Computed values

With r²SCAN+rVV10, we obtain for the band of the C-H stretch of CH bonded to two C (5 modes per cell) at the reacting site after the step O-H* + SiPh(OMe)3 → O-SiPh(OMe)2* + MeOH on hydroxyl-terminated α-Al2O3(0001) (15.3 μ-OH/nm²) (cell area 1.4 nm²) (remark: such values missed their lab check in r2SCAN+rVV10; the product may have lower forms) a lowest harmonic frequency in the band of 3135 cm⁻¹ and a harmonic frequency ω of the band's highest-frequency mode of 3170 cm⁻¹.

With r²SCAN+rVV10, we obtain for the band of the bend of CH bonded to two C (the 4th highest in wavenumber of 8 such; 2 modes per cell) at the reacting site after the step O-H* + SiPh(OMe)3 → O-SiPh(OMe)2* + MeOH on (101) surface of α-cristobalite SiO2 with 4.9 Q³ silanols/nm² (cell area 1.6 nm²) (remark: such values missed their lab check in r2SCAN+rVV10; the product may have lower forms) a lowest harmonic frequency in the band of 994 cm⁻¹ and a harmonic frequency ω of the band's highest-frequency mode of 1020 cm⁻¹.

With r²SCAN+rVV10, we obtain for the band of the rock of CH3 bonded to Ru (2 modes per cell) at the reacting site after the step Pt(MeCp)Me3 → Pt(MeCp)Me2* + Me* on Ru(0001), with a quarter layer of O in hcp hollows (2×2) (1.0 nm² cell) (remark: such values missed their lab check in r2SCAN+rVV10; the product may have lower forms) a lowest harmonic frequency in the band of 676 cm⁻¹ and a harmonic frequency ω of the band's highest-frequency mode of 690 cm⁻¹.

Calculations on the band of the rock of CH3 bonded to Ga (the higher in wavenumber of 2 such; 2 modes per cell) at the reacting site before the step O-GaMe2* + H2O → O-GaMe(OH)* + CH4 (earlier: GaMe3 binds at O-H and loses Me as CH4) on amorphous InGaZnO4 with a surface OH density of 6.9 nm⁻² (cell area 1.2 nm²) with r²SCAN+rVV10 (remark: such values missed their lab check in r2SCAN+rVV10; one small patch, and a learned potential made the glass) yield a lowest harmonic frequency in the band of 751 cm⁻¹, a harmonic frequency ω of the band's highest-frequency mode of 768 cm⁻¹, a harmonic IR band position for out-of-plane polarization of 766 cm⁻¹ and a harmonic frequency ω as probed by a surface-parallel IR field of 753 cm⁻¹.

Calculations on the band of the antisymmetric C-H stretch of CH3 bonded to Si (6 modes per cell) at the reacting site before the step SiMe3* → SiMe2* + Me* (earlier: SiMe3(NMe2) dissociates at its bond to NMe2) on Al(111) (clean) (cell area 1.1 nm²) with r²SCAN+rVV10 (remark: such values missed their lab check in r2SCAN+rVV10) yield a lowest harmonic frequency in the band of 3059 cm⁻¹ and a harmonic frequency ω of the band's highest-frequency mode of 3102 cm⁻¹.

Calculations on the band of the antisymmetric deformation of GeH3 bonded to Ge (4 modes per cell) at the reacting site after the step Ge2H6(g) → GeH3* + GeH3* (at two bonded surface atoms (bare Ge and bare Ge)) on H/Si(110) (H-capped everywhere but the reacting site) (cell area 1.3 nm²) with r²SCAN+rVV10 (remark: the product may have lower forms) yield a lowest harmonic frequency in the band of 868 cm⁻¹ and a harmonic frequency ω of the band's highest-frequency mode of 887 cm⁻¹.

Calculations on the band of the symmetric N-H stretch of weakly hydrogen-bonded NH2 bonded to Si (7 modes per cell) at the reacting site before the step N-H* + HfI4 → N-HfI3* + HI on (0001) surface of β-Si3N4 bearing 6.0 NH2 and 6.0 NH per square nanometer (cell area 1.5 nm²) with r²SCAN+rVV10 (remark: such values missed their lab check in r2SCAN+rVV10) yield a lowest harmonic frequency in the band of 3496 cm⁻¹ and a harmonic frequency ω of the band's highest-frequency mode of 3500 cm⁻¹.

With r²SCAN+rVV10, we obtain for the band of the umbrella of CH3 bonded to Si (3 modes per cell) at the reacting site after the step SiMe3Cl → SiMe3* + Cl* on bare TiN(100) (1.2 nm² cell) (remark: such values missed their lab check in r2SCAN+rVV10; the product may have lower forms) a lowest harmonic frequency in the band of 1278 cm⁻¹ and a harmonic frequency ω of the band's highest-frequency mode of 1300 cm⁻¹.

Calculations on the band of the less bonded S-H stretch of hydrogen-bonded SH2 bonded to Zn (2 modes per cell) at the reacting site before the step S-H* + MoO2Cl2 → S-MoO2Cl* + HCl on mixed adlayer of H2S, SH and H on sphalerite-structure ZnS(110), formed by adsorbing one molecule per top-layer Zn and dissociating a third of the molecules (cell area 1.2 nm²) with r²SCAN+rVV10 yield a lowest harmonic frequency in the band of 2444 cm⁻¹ and a harmonic frequency ω of the band's highest-frequency mode of 2451 cm⁻¹.

Calculations on the band of the antisymmetric deformation of CH3 bonded to Si (6 modes per cell) at the reacting site after the step O-H* + SiMe3(NMe2) → O-SiMe3* + HNMe2 on GaAs(110) with 1 ML OH atop surface Ga and 1 ML H atop surface As (one per site) (cell area 1.4 nm²) with r²SCAN+rVV10 (remark: the product may have lower forms) yield a lowest harmonic frequency in the band of 1433 cm⁻¹, a harmonic frequency ω of the band's highest-frequency mode of 1462 cm⁻¹, a harmonic IR band position for out-of-plane polarization of 1461 cm⁻¹ and a harmonic frequency ω as probed by a surface-parallel IR field of 1446 cm⁻¹.

With r²SCAN+rVV10, we obtain for the band of the rock of CH3 bonded to Si (the highest in wavenumber of 3 such; 3 modes per cell) at the reacting site after the step SiMe3(NMe2) → SiMe3* + NMe2* on clean p(2×2)-reconstructed Ge(100) surface with asymmetric dimers (cell area 1.3 nm²) (remark: the product may have lower forms) a lowest harmonic frequency in the band of 844 cm⁻¹ and a harmonic frequency ω of the band's highest-frequency mode of 863 cm⁻¹.

Calculations on the band of the umbrella of CH3 bonded to N (mixed with the antisymmetric deformation of CH3 bonded to Si; 2 modes per cell) at the reacting site after the step SiMe3(NMe2) → SiMe3* + NMe2* on Rh(111) (clean) (cell area 1.0 nm²) with r²SCAN+rVV10 (remark: such values missed their lab check in r2SCAN+rVV10; the product may have lower forms) yield a lowest harmonic frequency in the band of 1408 cm⁻¹ and a harmonic frequency ω of the band's highest-frequency mode of 1434 cm⁻¹.

With r²SCAN+rVV10, we obtain for the band of the antisymmetric deformation of CH3 bonded to C (4 modes per cell) at the reacting site after the step ZnEt* → Zn* + Et* (earlier: ZnEt2 dissociates at its bond to Et) on Ir(111) (clean) (cell area 1.0 nm²) (remark: such values missed their lab check in r2SCAN+rVV10; noisy force constants; the product may have lower forms) a lowest harmonic frequency in the band of 1442 cm⁻¹ and a harmonic frequency ω of the band's highest-frequency mode of 1452 cm⁻¹.

With r²SCAN+rVV10, we obtain for the band of the antisymmetric C-H stretch of CH3 bonded to Si (2 modes per cell) at the reacting site after the step SiHMe3 → SiMe3* + H* on Mo(110) (clean) (cell area 1.1 nm²) (remark: such values missed their lab check in r2SCAN+rVV10; the product may have lower forms) a lowest harmonic frequency in the band of 3084 cm⁻¹ and a harmonic frequency ω of the band's highest-frequency mode of 3113 cm⁻¹.

With r²SCAN+rVV10, we obtain for the band of the bend of OH bonded to two Zr (mixed with the antisymmetric Zr-O stretch of OH bonded to two Zr; symmetric Zr-O stretch of OH bonded to two Zr; the 4th highest in wavenumber of 4 such; 5 modes per cell) on hydroxylated (001) face of monoclinic-phase ZrO2 with bridge-bonded OH at an areal density of 7.5 nm⁻² (cell area 1.1 nm²) (remark: such values missed their lab check in r2SCAN+rVV10; less sure, as it couples to atoms that were held) a lowest harmonic frequency in the band of 467 cm⁻¹ and a harmonic frequency ω of the band's highest-frequency mode of 507 cm⁻¹.

Calculations on the band of the wag of CH2 bonded to C and N (3 modes per cell) at the reacting site after the step Si-H* + Hf(NEtMe)4 → Si-Hf(NEtMe)3* + HNEtMe on Si0.5Ge0.5(100)-(2×1), with one H on each dimer atom (1.2 nm² cell) with r²SCAN+rVV10 (remark: one random arrangement of the alloy; the product may have lower forms) yield a lowest harmonic frequency in the band of 1360 cm⁻¹ and a harmonic frequency ω of the band's highest-frequency mode of 1368 cm⁻¹.